Simulation summary

compound; space group; case; measured; theory; remark; result
monoclinic CuAlSe₂; Pm, no. 6; under 0.5 GPa; -; LDA; -; lowest zone-centre optic mode frequency (negative when imaginary) 58.37 1/cm
orthorhombic AlCu₃; Cmmm, no. 65; at the lattice parameters of NiCu₃; -; HSE; -; "average DOS within approximately ±0.2 eV of the Fermi level 0.209 states/eV per atom; average electron speed at the Fermi level 11.89 10⁵ m/s"
rhombohedral MgBi₂HfO₆; R3, no. 146; -; -; r2SCAN-L; -; theoretical Eg 3.22 eV
cubic GaP; Pa3̄, no. 205; -; GaP (cubic, F-43m): formation enthalpy = -102.5 kJ/mol (298 K); LDA; doubtful: it includes the strain energy of another functional's geometry; ΔHf -0.25 eV atom⁻¹
rock-salt ZrN; Fm3̄m, no. 225; (110)-plane biaxial strain: +1.6%, cell clamped out of plane; unstrained ZrN (NaCl type, Fm-3m): resistivity = 13.6 μΩ cm (298 K); GGA-PBEsol; -; resistivity ρ at 300 K 13.1 μΩ·cm
tetragonal HfZnAl₂; P4/mmm, no. 123; -; -; HSE; -; V/N 16.6 A^3/atom
rhombohedral YAsO₃; R3m, no. 160; -; -; LDA; -; theoretical Eg 4.18 eV
chalcopyrite MgGeAs₂; -; -; -; HSE; -; theoretical Eg 1.50 eV